According to rev-vdW-DF2, ordered Hf0.75Zr0.25S2 (C2/m) ([001] axis strained by +3%, remaining dimensions unchanged) has a harmonic average of the effective mass of holes over crystal directions of 0.693 m_0, an energy relative to the unstrained structure of 8.847 meV atom⁻¹ and a stress along the uniaxial loading direction (positive for tension) of 4.260 GPa. According to LDA, InB7N8 (Cmm2) (at a pressure of 4 GPa) (remark: doubtful) has a harmonic average of the effective mass of holes over crystal directions of 0.697 m_0. At the PW91 level, chalcopyrite CuAlS2 (under uniaxial strain of +4.5% in the [100] direction) shows a harmonic average of the effective mass of holes over crystal directions of 0.741 m_0. In the lab, unstrained CuAlS2 (I-42d) shows a hole mass of 1.1 m_e (single crystal, heavy holes, topmost valence band V1, from exciton translation mass 1.0-1.3, exciton reflectivity analysis). At the GGA-PBEsol level, Ba3Sn2As4 (P21/c) (+3.6% uniaxial strain along [001], other dimensions held) shows a harmonic average of the effective mass of holes over crystal directions of 1.115 m_0. At the GGA-PBEsol level, CaPbSn2O6 (P4mm) (remark: doubtful) shows a harmonic average of the effective mass of holes over crystal directions of 1.481 m_0. According to GGA-PBEsol, Ba3SrTa2O9 (P63/mmc) (-1.6% biaxial strain in the (10-10) plane) has a harmonic average of the effective mass of holes over crystal directions of 2.501 m_0, an energy relative to the unstrained structure of 4.548 meV atom⁻¹ and a mean in-plane stress σ_∥ (positive = tensile) of -2.615 GPa. At the TPSS level, HfP2S6 (Fdd2) (+1% biaxial strain in (001), no Poisson relaxation) shows a harmonic average of the effective mass of holes over crystal directions of 1.672 m_0. According to GFN1-xTB (tight binding), GeSi7C8 (P3m1) (+2% uniaxial strain along [0001]) has a harmonic average of the effective mass of holes over crystal directions of 0.956 m_0, an energy relative to the unstrained structure of 5.727 meV atom⁻¹ and a stress along the uniaxial loading direction (positive for tension) of 7.999 GPa. According to GLLB-SC, CdS (P63mc) has a harmonic average of the effective mass of holes over crystal directions of 0.410 m_0. As measured, CdS (wurtzite, zincblende) has a hole mass of 0.8 m_e (300 K). According to GGA-PBE, ZrSiN2O (Cc) (remark: doubtful) has a harmonic average of the effective mass of holes over crystal directions of 1.931 m_0. At the r²SCAN level, BaPbSr2Hf4O12 (I4/mmm) (biaxial ε_∥ = +0.5%, (001) plane) (remark: doubtful) shows a harmonic average of the effective mass of holes over crystal directions of 1.412 m_0. At the GLLB-SC level, HfGeSi2O8 (Imm2) (+2% biaxial strain in the (001) plane, other dimensions held) shows a harmonic average of the effective mass of holes over crystal directions of 1.918 m_0. At the GGA-PBEsol level, AlGaO3 (R3c) ([0001] axis strained by +1%, remaining dimensions unchanged) shows a harmonic average of the effective mass of holes over crystal directions of 1.454 m_0 and an energy relative to the unstrained structure of 0.962 meV atom⁻¹. According to PBE+D3, rutile ZnF2 (P4_2/mnm) (remark: doubtful) has a harmonic average of the effective mass of holes over crystal directions of 3.165 m_0. At the GGA-PBEsol level, SnGeTi2O8 (Pmmm) (under uniaxial strain of -0.8% in the [001] direction) shows a harmonic average of the effective mass of holes over crystal directions of 1.623 m_0, an energy relative to the unstrained structure of 0.896 meV atom⁻¹ and a stress along the uniaxial loading direction (positive for tension) of -3.310 GPa. At the r²SCAN level, Al2Ga4P3As3 (P1) (-1% uniaxial strain along [010]) (remark: doubtful: the result may have an error that comes from the set-up or the analysis) shows a harmonic average of the effective mass of holes over crystal directions of 0.236 m_0. At the GGA-PBE level, SnSiGe2O8 (P2/m) (+1.12% [001]/[010] shear strain) shows a harmonic average of the effective mass of holes over crystal directions of 1.484 m_0, an energy relative to the unstrained structure of 0.496 meV atom⁻¹ and a shearing stress (τ) of 1.408 GPa. At the GGA-PBE level, sinoite (Si2N2O) (biaxial ε_∥ = +1.2%, (010) plane) shows a harmonic average of the effective mass of holes over crystal directions of 2.115 m_0, an energy relative to the unstrained structure of 3.129 meV atom⁻¹ and a mean in-plane stress σ_∥ (positive = tensile) of 3.499 GPa. According to PBE+D3(BJ), In3GaSe3S (P3m1) has a harmonic average of the effective mass of holes over crystal directions of 0.170 m_0. According to GGA-PBE, CuSn2SbCl8 (P4mm) has a harmonic average of the effective mass of holes over crystal directions of 1.111 m_0. At the GGA-PBE level, Cs2Au2I3Cl3 (Fmm2) (-3.6% uniaxial strain along [001]) shows a harmonic average of the effective mass of holes over crystal directions of 0.163 m_0 and a stress along the uniaxial loading direction (positive for tension) of -0.571 GPa. At the GGA-PBEsol level, YSc2GaN4 (I-4m2) shows a harmonic average of the effective mass of holes over crystal directions of 0.292 m_0. At the vdW-DF2 level, pyrochlore Lu2Ti2O7 (at a pressure of 2 GPa) (remark: doubtful) shows a harmonic average of the effective mass of holes over crystal directions of 1.190 m_0. According to r²SCAN, Ba2ScNbO6 (Pmm2) (+1.2% biaxial strain in the (010) plane) has a harmonic average of the effective mass of holes over crystal directions of 1.719 m_0, an energy relative to the unstrained structure of 3.030 meV atom⁻¹ and a mean in-plane stress σ_∥ (positive = tensile) of 3.099 GPa.